Tl2PbBr4 (C2/m); PBE0; calculated band gap: 3.57 eV